DFT results

Interstitial O in MgSO4·H2O (C2/c) was studied in r²SCAN with HSE06 band edges, where its transition level above valence band (+2/+1) equals 0.90 eV. Within HSE06, F substituting for O in ZnPt3O6 (zinc platinum oxide) (Cmmm) (crystallographic position 4j, x/a = 0, y/b = 0.15, z/c = 0.5) (remark: further charges may be stable) is found to have a transition level above valence band (+1/0) of 0.46 eV, a transition level below conduction band (+1/0) of 0.77 eV, a transition level above valence band (0/-1) of 0.66 eV and a transition level below conduction band (0/-1) of 0.57 eV. Within r²SCAN with HSE06 band edges, a Ge self-interstitial in wurtzite-derived magnesium germanium nitride (remark: further charges may be stable) is found to have a transition level above valence band (+4/+2) of 1.92 eV and a transition level below conduction band (+4/+2) of 2.22 eV. Within HSE06, Mg substituting for Al next to Mg substituting for Al in rhombohedral lanthanum aluminate (remark: the host may rearrange around Mg_Al–Mg_Al(0); a level of Mg_Al–Mg_Al may be missing) is found to have a transition level above valence band (0/-2) of 0.66 eV and a transition level below conduction band (0/-2) of 4.80 eV.